DFT results

When intermetallic Y4Ru4Ga (space group C2/m) is calculated with HSE06, the calculated band gap is 0.00 eV. We ran PBEsol+SOC on intermetallic Co6PdRu (space group Pmm2) and found that its calculated band gap is 0.00 eV. We ran r2SCAN on Lu4Sb2BiAs (space group R3m) (R3m-ordered, unlike-pair fraction 30%) and found that its calculated band gap is 0.00 eV. We ran HSE06 on MgCd5S5Se (space group P3m1) and found that its calculated band gap is 1.92 eV. When HgCd2Te3 (space group Cm) (on the lattice of HgZn2Te3) is calculated with PBEsol, the calculated band gap is 0.51 eV. When GaP (gallium(III) phosphide) (space group Pa-3) is calculated with HSE06, the calculated band gap is 0.90 eV. In the lab, GaP (phase not stated) shows a band gap of 2.34 eV (77 K). When intermetallic Ir3RhPt2 (space group P3m1) is calculated with r2SCAN, the calculated band gap is 0.00 eV. We ran HSE06 on KAlSe2 (potassium aluminum selenide) (space group I4/mcm) (ε_biax = +2.4% in the (001) plane, all other strains zero) and found that its calculated band gap is 3.81 eV. We ran vdW-DF-C09 on intermetallic CdTa2Mo (space group P4/mmm) and found that its calculated band gap is 0.00 eV. We ran MS0 on intermetallic LiNbRhAl (space group F-43m) and found that its calculated band gap is 0.25 eV. We ran r2SCAN+D3(BJ) on C4H10Cl2N10Zn (space group C2/c) ((001) in-plane biaxial strain of +1.2%) and found that its calculated band gap is 4.67 eV. When InBr2I (space group P63/mmc) is calculated with MVS, the calculated band gap is 1.71 eV.